Simulation summary

DFT-r2SCAN predicts that the (1 0 2) surface of Lu4CoGe8 (space group Pmm2) (nonmagnetic calculation) has a specific surface energy of 1.18 J/m2.
DFT-r2SCAN gives CaLaC (space group C2/m) a formation energy from the elements of -0.18 eV/atom.
DFT-HSE06 gives Cs3Mg2F7 (space group I4/mmm) a theoretical Eg^dir of 8.72 eV.
r²SCAN+U gives the (0 1 0) surface of MnP4O11 (space group P2_1/c) a specific surface energy of 0.57 J/m2.